First-principles data

At the HSE06-D3(BJ)//r2SCAN+rVV10 with a CCSD(T) cluster correction level, the etch step (*N)2(*NH)GeF + HCl(g) → (*N)2GeClF···*NH2 (HCl adding across the Ge-N back bond (to *NH); Ge in place of the reacting Si atom) on β-Si3N4(0001) with 6.0 NH2 and 6.0 NH per nm² (1.50 nm² cell) (remark: not checked against measurements) shows an E(product) − E(separated reactants) of 0.13 eV.

According to ωB97M-V//r2SCAN+rVV10, the reaction SbH3(g) → SbH2* + H* (dissociative adsorption) at two top atoms that face each other across a trough (bare Si and bare Si) on otherwise hydrogen-terminated Si(110) surface (1.25 nm² cell) (remark: not checked against measurements) has an energy of the product relative to the separated reactants of -3.09 eV.

At the rev-vdW-DF2 level, the Al(CH3)2Cl* fragmentation step giving Al(CH3)Cl* + CH3* on an Rh(100) slab (remark: this method puts whole depositions too far uphill) shows a reaction energy with each species adsorbed separately of -0.38 eV.

At the r2SCAN+rVV10//rev-vdW-DF2 level, the decomposition of surface-bound CoH(PF3)3 to surface-bound Co(PF3)3 and hydrogen adatom on Co(0001) (remark: this method puts whole depositions too far uphill; a bond is so stretched that an adsorbate may be little more than its pieces; a ligand is bound by another atom than usual; its magnetic state may differ from rev-vdW-DF2's) shows a reaction energy with each species adsorbed separately of -0.56 eV.